{"compound": "hexagonal Hf4InAlC2 (hafnium indium aluminum carbide)", "space_group": "P-6m2, hexagonal", "method": "r2SCAN", "remark": "doubtful: it includes the strain energy of another functional's geometry", "heat of formation [eV per atom]": -0.84}
{"compound": "tetragonal tungsten trisulphide (WS3)", "space_group": "P4/ncc, tetragonal", "method": "r2SCAN", "remark": "doubtful: it includes the strain energy of another functional's geometry", "heat of formation [eV per atom]": -0.40}